PBEsol run on PtY₂Te (space group R-3m, No. 166), (11-20)-oriented surface, 10.2 Å thick film finished: vacuum work function = 3.47 eV
HSE06 run on Al₂Pt₄YMg, (11-20)-cut slab, approximately 9 Å thick, indexed in the ordered unit cell, with Cd on the outermost Mg sites finished: vacuum work function = 4.43 eV
PBEsol run on Co₅Fe, (010)-cut slab, approx. thickness 10 Å, Pt instead of the outermost Co finished: ⟨dNN⟩ = 2.447 angstrom, vertical distance between the top and bottom atoms = 9.583 angstrom, dNN between a substituted site and the rest of the film = 2.548 angstrom
HSE06+D3(BJ) run on Ga₃InTe₃Se (space group P3m1, No. 156), sulfur-for-selenium substitution, 1 out of 4 finished: calculated largest energy gap near the Fermi level = 1.180 eV, calculated E_LUMO − E_HOMO = 1.180 eV
PBEsol run on Co₃Ti₅ (space group P6₃/mcm, No. 193), neutral cobalt-site vacancy, 32-atom simulation cell, Ti-rich chemical potentials finished: energy of formation = 1.12 eV
r²SCAN run on Ga₃Co₄Ge (space group R3, No. 146), antimony-for-germanium substitution, 1 out of 4 finished: mean density of states in a window of roughly ±0.4 eV centred on EF = 0.519 states/eV per atom, degree of spin polarisation around EF = -53.62 %, largest on-site spin moment = 1.156 Bohr magnetons
r²SCAN run on TaWSi4 (space group C2/m), neutral Si vacancy (next to 5 Si, 2 Ta and 3 W), 36-atom cell finished: mean density of states in a window of roughly ±0.4 eV centred on EF = 0.305 states/eV per atom
PBEsol run on Ta₂TiSe₄ (space group C2/m, No. 12) finished: lowest Γ-point phonon frequency excluding acoustic modes (imaginary reported as negative) = 89.00 cm^-1